Calculated properties

| Crystal | Case | Method | Remark | log10(equilibrium coverage) of the molecularly adsorbed species at 250 °C, as a fraction of sites and with reactions neglected |
|---|---|---|---|---|
| non-crystalline HfO$_2$ with 6.7 surface OH groups per square nanometer | GeCl4 adsorbed, surface cell area 1.19 nm², p = 10 Pa | transition-state theory on ωB97M-V//r2SCAN+rVV10 | not checked against measurements; one patch of a glass that a learned potential made | -2.2 |
| non-crystalline SiO$_2$ with 4.1 surface OH groups per square nanometer | bis(N,N'-diisopropylacetamidinato)cobalt adsorbed on a full inhibitor layer of (dimethylamino)trimethylsilane (bound by SiMe3(NMe2) + H* → SiC3H9* + C2H7N; 2.8 per nm²), surface cell area 1.45 nm², p = 10 Pa | transition-state theory on HSE06-D3(BJ)//r2SCAN+rVV10 | not checked against measurements; one patch of a glass that a learned potential made; the slab has a lower form; with estimated vibrations | -8.6 |